Ir3Co [C2/m], Pd substituting for Ir (next to 3 Co and 9 Ir), 1 in 27
functional: PBEsol
average DOS within approximately ±0.4 eV of the Fermi level: 1.072 states/eV per atom
spin polarisation of the electronic states near the Fermi level: -12.30 %
total spin magnetic moment of the cell: 13.92 μ_B
maximum local spin moment: 1.586 μ_B

PtAg3 [Pm-3m], Fe substituting for Ag, 4.17% Fe
functional: PBEsol
average DOS within approximately ±0.4 eV of the Fermi level: 0.373 states/eV per atom
spin polarisation of the electronic states near the Fermi level: -19.46 %
total spin magnetic moment of the cell: 4.029 μ_B
maximum local spin moment: 3.333 μ_B

CaLa2Bi9 [P4/mmm], neutral missing Bi atom (v_Bi) (site 1 of 4), 24-atom host supercell
functional: HSE06
average DOS within approximately ±0.4 eV of the Fermi level: 0.511 states/eV per atom

Ba2CuO3 [Immm], Hf on the Cu site (Hf_Cu), 1-in-5 replacement
functional: HSE06
average DOS within approximately ±0.4 eV of the Fermi level: 0.001 states/eV per atom

Sr2Pd [I4/mmm], Au substituting for Pd, 1 in 9
functional: r2SCAN+SOC
average DOS within approximately ±0.4 eV of the Fermi level: 0.618 states/eV per atom

Y3ZrO [Pm-3m], neutral missing O atom (v_O), 40-atom host supercell
functional: HSE06
average DOS within approximately ±0.4 eV of the Fermi level: 1.018 states/eV per atom

Hf4GaAsN2 [P-6m2], neutral Ga-on-Hf antisite (site 1 of 2), 32-atom cell
functional: MS-PBEl
average DOS within approximately ±0.4 eV of the Fermi level: 0.327 states/eV per atom

V3RuTe6 [R-3]
functional: PBEsol
remark: not the ground state
average DOS within approximately ±0.4 eV of the Fermi level: 0.878 states/eV per atom
spin polarisation of the electronic states near the Fermi level: 58.62 %
stiffness matrix element C11: 55.96 GPa
stiffness matrix element C12: 69.90 GPa
stiffness matrix element C13: 55.51 GPa
stiffness matrix element C33: 106.0 GPa

FeNiSe4 [C2/m]
functional: rVV10
average DOS within approximately ±0.4 eV of the Fermi level: 0.718 states/eV per atom
spin polarisation of the electronic states near the Fermi level: -39.75 %
maximum local spin moment: 1.482 μ_B

AgCu4AuSn2 [Amm2], neutral Cu-on-Au antisite, 32-atom cell
functional: BEEF-vdW
average DOS within approximately ±0.4 eV of the Fermi level: 0.265 states/eV per atom

SrCaLaFe3O9 [P3m1]
functional: SCAN
average DOS within approximately ±0.4 eV of the Fermi level: 0.228 states/eV per atom
spin polarisation of the electronic states near the Fermi level: -15.01 %
maximum local spin moment: 3.437 μ_B

Nb3Co [Pm-3n], neutral Co vacancy, 32-atom cell
functional: HSE06
average DOS within approximately ±0.4 eV of the Fermi level: 0.679 states/eV per atom

Ga4PBiSb2 [P-42m]
functional: rMS-RPBEl
average DOS within approximately ±0.4 eV of the Fermi level: 0.069 states/eV per atom

Mg2Au3Bi [P4/mmm], Ge substituting for Bi, 1 in 4
functional: r²SCAN
average DOS within approximately ±0.4 eV of the Fermi level: 0.351 states/eV per atom

NiCuSn4 [P4/mmm], In substituting for Sn, 1 in 16
functional: WC
average DOS within approximately ±0.4 eV of the Fermi level: 0.401 states/eV per atom

Sc8GeAs5 [I-4]
functional: optB88-vdW
average DOS within approximately ±0.4 eV of the Fermi level: 0.884 states/eV per atom

MgPt2Ga [P4/mmm], Ni substituting for Pt, 1 in 16
functional: HSEsol
average DOS within approximately ±0.4 eV of the Fermi level: 0.194 states/eV per atom

PdAu2Sn3 [R-3c], Ga on the Sn site (Ga_Sn), with 8.33% gallium
functional: r²SCAN
average DOS within approximately ±0.4 eV of the Fermi level: 0.346 states/eV per atom

Fe2B [I4/mcm], Cu on the Fe site (Cu_Fe), 1-in-16 replacement
functional: PBEsol
average DOS within approximately ±0.4 eV of the Fermi level: 0.854 states/eV per atom
spin polarisation of the electronic states near the Fermi level: -10.35 %
total spin magnetic moment of the cell: 24.49 μ_B
maximum local spin moment: 1.804 μ_B

ScZrSi [P4/nmm]
functional: vdW-DF2
average DOS within approximately ±0.4 eV of the Fermi level: 0.806 states/eV per atom

Ba2HfMoO6 [Fm-3m], neutral Ba vacancy, 40-atom cell
functional: PBEsol
average DOS within approximately ±0.4 eV of the Fermi level: 0.399 states/eV per atom
total spin magnetic moment of the cell: 0.000 μ_B
maximum local spin moment: 0.000 μ_B

TaW3Si8 [C2/m]
functional: rev-vdW-DF2
average DOS within approximately ±0.4 eV of the Fermi level: 0.210 states/eV per atom

Zr2FeAl3 [P6_3/mmc]
functional: HSEsol
remark: not the ground state
average DOS within approximately ±0.4 eV of the Fermi level: 0.560 states/eV per atom
spin polarisation of the electronic states near the Fermi level: 5.06 %
maximum local spin moment: 2.938 μ_B

TiCoAl2 [P4/mmm], neutral missing Co atom (v_Co), 32-atom host supercell
functional: MVS
average DOS within approximately ±0.4 eV of the Fermi level: 0.717 states/eV per atom